Calculated properties

monoclinic BiRhCl6 (C2) was studied in r²SCAN+D3(BJ), where its lowest optical phonon at the zone centre (negative if imaginary) equals -42.38 cm⁻¹.

Within SevenNet-0 (machine-learned potential), FeNi2S4 (C2/m) (on the lattice of FeNi2Se4) is found to have a lowest optical phonon at the zone centre (negative if imaginary) of -68.61 cm⁻¹.

Within MACE-MPA-0 (machine-learned potential), rock-salt indium monotelluride (ε_biax = -1.2% in the (111) plane) is found to have a lowest optical phonon at the zone centre (negative if imaginary) of 69.84 cm⁻¹.

Within PET-OMAD-S (machine-learned potential), VHfWC3 (P-3m1) is found to have a lowest optical phonon at the zone centre (negative if imaginary) of 62.80 cm⁻¹.